YOsSi in Pnma by DFT-r2SCAN -> modulus of elasticity in shear 61 GPa, Young's modulus of elasticity 162 GPa
triclinic TlSbTe2 in P-1, No. 2 by r2SCAN+rVV10 -> modulus of elasticity in shear 10.9 GPa, Young's modulus of elasticity 28.1 GPa
rhombohedral Li2B2O in R-3m, No. 166 by DFT-PBE -> modulus of elasticity in shear 85 GPa, Young's modulus of elasticity 198 GPa
KAlMo2O8 in P-3m1 by DFT-r2SCAN -> modulus of elasticity in shear 31 GPa, Young's modulus of elasticity 75 GPa
orthorhombic ZrAsTe in Immm, No. 71 by DFT-r2SCAN -> modulus of elasticity in shear 52 GPa
orthorhombic Rh3CaSi2 in Imma, No. 74, without spin polarization by DFT-r2SCAN -> modulus of elasticity in shear 89 GPa, Young's modulus of elasticity 227 GPa
Sc3Pd2CuAl3 in P-62m by DFT-r2SCAN -> modulus of elasticity in shear 38 GPa, Young's modulus of elasticity 103 GPa
tetragonal Os2EuAs2 in I4/mmm, No. 139 by DFT-r2SCAN -> modulus of elasticity in shear 43 GPa, Young's modulus of elasticity 108 GPa
cubic AlRe3 in Pm-3n, No. 223 by DFT-PBE -> modulus of elasticity in shear 114 GPa, Young's modulus of elasticity 302 GPa
tetragonal LuEuN2 in P4/nmm, No. 129 by DFT-r2SCAN -> modulus of elasticity in shear 86 GPa, Young's modulus of elasticity 216 GPa
cubic InEu3O in Pm-3m, No. 221 by DFT-r2SCAN -> modulus of elasticity in shear 30 GPa, Young's modulus of elasticity 75 GPa
Lu3AgN in Pm-3m by DFT-r2SCAN -> modulus of elasticity in shear 59 GPa, Young's modulus of elasticity 149 GPa
cubic InPt2Y in Fm-3m, No. 225 by DFT-r2SCAN -> modulus of elasticity in shear 22 GPa, Young's modulus of elasticity 63 GPa
orthorhombic Al3V2TaB3 in Cmcm, No. 63 by DFT-PBE -> modulus of elasticity in shear 132 GPa, Young's modulus of elasticity 318 GPa
orthorhombic Ga4Ba5Se10 in Fmm2, No. 42 by r2SCAN+rVV10 -> modulus of elasticity in shear 23 GPa, Young's modulus of elasticity 58 GPa
orthorhombic SnGaPtEu in Cmc21, No. 36 by DFT-r2SCAN -> modulus of elasticity in shear 34 GPa, Young's modulus of elasticity 87 GPa